1. Cs2RuO2Cl4 (I4/mmm): PBEsol harmonic mean of the directional hole effective masses 3.346 m₀
2. Hf2ZrSe6 (C2/m), sheet, 2-layer-thick film: r2SCAN+D3(BJ) harmonic mean of the directional hole effective masses 0.199 m₀
3. Cd2SnSeS3 (P1): HSE06 harmonic mean of the directional hole effective masses 0.467 m₀, mixing energy relative to Cd2SnSe4 and Cd2SnS4 in the I-4 structure 1.622 meV atom⁻¹
4. ordered W0.5Mo0.5SSe (P2/m): rVV10 harmonic mean of the directional hole effective masses 0.896 m₀, Hill-averaged shear modulus GH 34.32 GPa, VRH-averaged elastic modulus E 85.01 GPa, ν (Hill average) 0.238
5. Cd4ZnSe3S2 (C2): PBEsol harmonic mean of the directional hole effective masses 0.204 m₀, mixing energy relative to Cd4ZnS5 and Cd4ZnSe5 in the I-4 structure 3.190 meV atom⁻¹
6. CuMoO4 (Cmcm): r2SCAN+rVV10 (remark: doubtful) harmonic mean of the directional hole effective masses 5.056 m₀
7. Cd2HgSe2Te (Cm): r2SCAN+D3(BJ)-ATM harmonic mean of the directional hole effective masses 0.122 m₀
8. ordered MgSn0.5Si0.5As2 (I-4): GLLB-SC harmonic mean of the directional hole effective masses 0.368 m₀
9. Rb2NiBr5 (I4mm): HISS (remark: doubtful) harmonic mean of the directional hole effective masses 0.909 m₀
10. Ba2Cu3AuP8 (C2): r2SCAN harmonic mean of the directional hole effective masses 0.298 m₀, mixing energy relative to BaAu2P4 and BaCu2P4 in the Fddd structure -0.105 meV atom⁻¹
11. Sn3S2Se4, sheet: WC harmonic mean of the directional hole effective masses 0.394 m₀
12. Zn3Al3AsP2S3 (Cm): mTASK harmonic mean of the directional hole effective masses 0.401 m₀